| Crystal | System | Method | Remark | Result |
|---|---|---|---|---|
| B at the Σ19 (331) symmetric tilt boundary about the [1$\bar{1}$0] axis in fcc Cu | area per solute atom of 1.11 nm² | r2SCAN | this method missed its lab check | segregation energy from an interstitial site in bulk Cu (negative if bound) (most stable site) -1.63 eV |
| interfacial O in the Cu(111)/Si$_3$N$_4$(0001) coincidence interface (beta polymorph of Si$_3$N$_4$) | solute at an Cu site, 0.7 Å from the interface plane, 0.50 nm² of interface per solute atom, matching 9:1 surface unit cells, rotated 0°, Si$_3$N$_4$ at -0.3% and -0.3% strain | r2SCAN | not checked against measurements; an idealized interface, with no sites tried inside the Si3N4; the solute relaxes over 1 Å off that site | segregation energy from an interstitial site in bulk Cu (negative if bound) -2.61 eV |